When the reaction O-SiMe2(NMe2)* + H2O2 → O-SiMe(NMe2)(OMe)* + H2O (oxidant's insertion; following O-H* + SiMe2(NMe2)2 → O-SiMe2(NMe2)* + HNMe2; the grafted Si is bonded to one O of the surface) on OH-terminated α-cristobalite SiO2(101), 4.9 single SiOH/nm² (1.63 nm² cell) is calculated with r2SCAN+rVV10 (remark: not checked against measurements; a structure isn't fully relaxed), the barrier height referenced to the adsorbed state is 1.88 eV, the apparent activation energy (TS relative to the separated reactants) is 1.18 eV and the reverse activation energy from the adsorbed products is 5.54 eV.

We ran r2SCAN+rVV10 on the reaction SiHCl(g) → SiHCl* (addition to dangling bonds; the Si atom bridges the two sites) at two neighbouring rebonded atoms at a step's foot (bare Si and bare Si) on otherwise H-terminated Si(001)-(2×1) with rebonded SB steps (4.73 nm² cell) (remark: this method missed its lab check on barriers; a spin crossing wasn't calculated; no saddle was found; the barrier from the intact adsorbed state is unknown) and found that its E_act, measured from the start of the reaction coordinate is 0.00 eV.